Computed values

formula  space group  case  functional  remark  net moment [μB/atom]
RhAu  I41/amd, No. 141  -  HSE06  -  0.61
PrSF  P4/nmm, No. 129  -  PBEsol+SOC  -  0.65
Ba2LaRuO6  R-3, No. 148  (0001) biaxial strain, ε = -1.5%  PBEsol  not the ground state  0.30
TiBiS2  P-6m2, No. 187  cell parameters taken from TiBiSe2  rSCAN  -  0.20
MnCo  Pm-3m, No. 221  (110) biaxial strain, ε = +3.6%  optB88-vdW  -  2.04
MnO2  Pnnm, No. 58  -  PBEsol  -  0.00
Ti3Ge  Pm-3n, No. 223  cell parameters taken from Ti3Sn  PBEsol+SOC  -  0.00
TiCo4Ag3  I4/mmm, No. 139  -  SOGGA  -  0.61
K2MnF2Cl4  I4/mmm, No. 139  -  HSE06  -  0.33
Cr2FeAl  Pmmm  +2.4% biaxial strain in the (001) plane, other dimensions held  optB88-vdW+SOC  doubtful  0.24
Ti3Pt2Au  P4/mmm, No. 123  cell parameters taken from Sc3Pt2Au  r2SCAN  -  0.52
FeMn4Ni4  I4/mmm  -  PBEsol  not the ground state; doubtful  0.01
Co2NiAl  P4/mmm, No. 123  -3% strain along the [110] axis, no transverse cell relaxation  r²SCAN+rVV10  -  0.77
WHfTiO6  P312, No. 149  -  PBEsol  -  0.19
HfV4Se10  P-3m1  -  rVV10  -  0.28
ZrIrCoAl  F-43m  -  PBEsol+SOC  -  0.25
HfVSi2O7  C2, No. 5  at p = 4.5 GPa  BEEF-vdW  -  0.27
MnV2S4  P-1, No. 2  cell parameters taken from MnCr2S4  HSE12  -  0.00
MoPtS2Te2  P3m1, No. 156  -  r²SCAN+SOC  -  0.39
Co2AgAl  P3m1  +2% uniaxial strain along [1-100]  PBEsol  -  0.78
Co4GaAlSn2  Pmmm  -  LDA  -  0.32
Ca3Fe2O5  Immm, No. 71  -  r²SCAN-L  -  0.65
Ni2ZrTiO6  R3, No. 146  -  mTASK  -  0.40
Sc3CoAu2  P4/mmm, No. 123  -  LDA+SOC  -  0.00
Mg2Sc2MoWO8  C2/m, No. 12  at p = 10 GPa  HSE06  not the ground state  0.00
Mn2AlB2 MAB phase  -  -  r2SCAN  -  0.19
LiNiAl2  Fm-3m, No. 225  cell parameters taken from LiPtAl2  LDA  -  0.00
Sc2MnNi2Sn  P-3m1, No. 164  cell parameters taken from Sc2MnRu2Sn  LDA  -  0.57
Ta2MnFeRu4  I4/mmm, No. 139  -  LDA  -  0.86
FeAuNi  I4mm, No. 107  -  MN15-L  -  1.29
GdScO2  R-3m, No. 166  at p = 12 GPa  r2SCAN  -  1.75
monoclinic LiMnO2  C2/m  -  HSE06  not the ground state  1.00